With transition-state theory on rev-vdW-DF2//r2SCAN+rVV10 (no better than guessing on published processes), we obtain for the initial uptake of tetrakis(tert-butoxo)hafnium after the inhibitor bis(dimethylamino)dimethylsilane (100 Pa; a full layer wherever it stays) on bare W(110) against amorphous Si3N4 having 4.3 NH2 and 4.3 NH sites per nm² (precursor gas at 10 Pa) (remark: this method missed its lab check on sticking probabilities; first steps on ideal surfaces, not a film's selectivity; one patch of a glass that a learned potential made; the slab has a lower form; this approach missed its lab check on selectivity; uptake on W(110) may be too high) a log10 of the ratio of the uptake rate on W(110) to that on Si3N4 at 150 °C of -17.0, a log10 of the ratio of the uptake rate on W(110) to that on Si3N4 at 250 °C of -13.8 and a log10 of the ratio of the uptake rate on W(110) to that on Si3N4 at 350 °C of -11.6.